First-principles data

Compound & Symmetry & System & Theory & Remark & Result \\
\hline
Y-doped wurtzite Al$_{0.83}$Sc$_{0.17}$N with Y on 4.17% of cation sites & - & relaxed lattice parameters and positions (zero stress), one Al$_{38}$Sc$_8$Y$_2$N$_{48}$ SQS, no configurational averaging & r²SCAN+rVV10 & not checked against measurements & a lattice parameter 3.208 angstrom; unit-cell dimension along the c axis 5.033 angstrom \\
niobium monoarsenide & I4$_1$md & unsupported 1.18-nm-thick nanosheet with (001) faces, made, thickness: 8 atomic layers, surfaces: nonequivalent, top termination: Nb & PBEsol on rescaled r²SCAN geometries & - & maximum magnetic moment per atomic site 0.82 μB; lowest signed atom-resolved magnetic moment (positive along the largest moment) -0.02 μB; net magnetic moment per 8-atom cell (sum of atomic moments) 0.86 μB \\
SiH$_2$I$_2$ adsorption on the bare alpha-quartz SiO$_2$(0001) slab capped by siloxane bridges & - & 0.70 intact molecules per nm² & r²SCAN+rVV10 & - & substrate deformation energy E$_{def}$,sub 0.00 eV; distortion energy of the adsorbate, E$_{dist}$,ads 0.00 eV; interaction energy of adsorbate and substrate frozen in their adsorbed geometries -0.31 eV; non-local dispersion part of the adsorption energy -0.22 eV; ZPE change on adsorption 0.01 eV; highest harmonic vibrational frequency of the adsorbate 2280 cm^-1 \\
P42/nmc-phase HfO$_2$ whose cation sites are 12.5% Sc and whose O sites are 3.12% vacant, the vacancies compensating the dopant & - & epitaxial constraint: polar phase (111), biaxial strain -2%, orientation of lowest energy for this phase, 1 SQS, Hf$_{28}$Sc$_4$O$_{62}$ & r2SCAN meta-GGA & not checked against measurements; the tetragonal cell is distorted, and is tetragonal only on average & calculated bandgap (counting any defect levels) 4.7 eV \\
gaseous CuCp(PH3) & - & name: (cyclopentadienyl)(phosphine)copper & r²SCAN-D4//ωB97X-D3(BJ) & not checked against measurements & first vertical ionization energy 7.27 eV; adiabatic ionisation energy 7.14 eV \\
AlN in the wurtzite structure & - & (0001) film, -2% biaxial strain, homogeneous polarization switching via the h-BN-like structure & r²SCAN+rVV10 & not checked against measurements & barrier height for polarization switching 609.6 meV per formula unit \\
gas-phase reaction Al(C2H5)2(acac) → Al(CH3C(O)CHC(CH2)O)(C2H5) + C2H6 & - & acac: acetylacetonate & transition-state theory on ωB97M(2)//PBE0-D3(BJ) with Lindemann falloff & the same calculation in ωB97M-V missed its lab check on main-group rates & base-10 logarithm of the reaction rate constant in s⁻¹ at 300 °C in N$_2$ at 100 Pa -8.5 \\
interstitial Cu in amorphous Zr$_2$Al$_2$O$_7$ & - & charge state 0, averaged over the lowest-energy site in each cell & r²SCAN+rVV10 on r²SCAN geometries & not checked against measurements; a learned potential made the glass; charge or spin leaves the guest in some cells; the glass settled further in some cells & solution energy with respect to elemental bulk Cu 2.33 eV; solution energy relative to a free Cu atom -1.80 eV \\
an isolated pair of neutral B and Hf atoms & - & lowest electronic state found, classical scattering by the repulsive part of the potential, by centre-of-mass energy & scalar-relativistic ωB97M-V & not checked against measurements & diffusion cross section at 100 eV 2.48 Å²; diffusion cross section at 300 eV 1.45 Å²; diffusion cross section at 1000 eV 0.698 Å²; diffusion cross section at 3000 eV 0.318 Å² \\
amorphous In-Ga-Zn oxide (In:Ga:Zn = 5:1:3) & - & O atom (bonded to 2 In and 2 Zn; 3.15 Å from the defect) at an O vacancy (charge 0; the missing O was bonded to 3 In; nearest metals In at 2.0 Å, Zn at 2.2 Å, In at 2.4 Å, In at 2.5 Å and In at 2.9 Å) & LAK on r²SCAN geometries & such values missed their lab check; a learned potential made the glass; the structure isn't a minimum in HSE06; it may ionize in a larger cell & ¹⁷O QCC (C_Q) 2.90 MHz \\
Al(C$_2$H$_5$)$_2$Cl* → Al(C$_2$H$_5$)$_2$* + Cl* on the Al-terminated θ-CuAl$_2$(001) surface & - & - & RPBE//rev-vdW-DF2 & this method puts whole depositions too far uphill & ΔE$_{rxn}$ (species adsorbed separately) 0.28 eV \\
amorphous In-Ga-Zn oxide (In:Ga:Zn = 1:1:4) & - & In atom (neighbours O at 2.01, 2.08, 2.10 and 2.24 Å; nearest metal Zn at 3.12 Å; 2.66 Å from the defect) at an O vacancy (charge +2; the missing O was bonded to 1 In, 1 Ga and 2 Zn; nearest metals Ga at 2.0 Å, Zn at 2.1 Å, Zn at 2.6 Å, In at 2.7 Å and Zn at 3.2 Å) & LAK on r²SCAN geometries & such values missed their lab check, which had only other elements; a learned potential made the glass; includes a lasting rearrangement of the glass; the sign means little, as η is near 1 & ¹¹⁵In NQCC (C_Q) -328 MHz; η (EFG) 0.97 \\
hydroxylated (-111) surface of monoclinic HfO$_2$ with 2.3 terminal and 2.3 bridging OH groups per nm² & - & surface Hf atom (bonded to 6 O, and to Br of the adsorbate; 1.9 Å below the adsorbate-free surface's top heavy atom) beside the adsorbed product of the step O-HfBr3* + H2O → O-HfBr2(OH)* + HBr (earlier: HfBr4 binds at O-H and loses Br as HBr), surface coverage 0.76 nm⁻² & PBEsol ΔSCF on r²SCAN+rVV10 geometries & its lab check passed, but had no case like this; its calibration, in a metal, may not carry over; the product may have lower forms; less sure for a transition metal in a compound & Hf 4f7/2 core-level binding energy (CLBE, from the surface's pre-adsorption vacuum level, aligned to one measured peak) 21.10 eV \\
reaction MoHCp(CO)* → MoCp(CO)* + H* on Mo(110) & - & - & harmonic transition-state theory on rev-vdW-DF2 & this method missed its lab check on barriers & log10 of the forward rate constant in s⁻¹ at 200 °C 9.3; log10 of the forward rate constant in s⁻¹ at 300 °C 10.0; log10 of the forward rate constant in s⁻¹ at 400 °C 10.5 \\
isolated neutral Xe–W diatomic system & - & lowest electronic state found, relative to the separated-atom limit & scalar-relativistic CCSD(T) & not checked against measurements & E$_{int}$ at R = 0.6 Å 2333.7 eV; E$_{int}$ at R = 0.7 Å 1343.7 eV; E$_{int}$ at R = 0.8 Å 800.4 eV; E$_{int}$ at R = 0.9 Å 499.6 eV; E$_{int}$ at R = 1 Å 322.4 eV; E$_{int}$ at R = 1.1 Å 211.9 eV \\
the gas-phase dissociative electron attachment e⁻ + C2H5Br → CH2Br⁻ + CH3 & - & parent molecule: bromoethane & CCSD(T)//ωB97X-D3(BJ) & not checked against measurements & 0 K thermochemical threshold energy 2.90 eV \\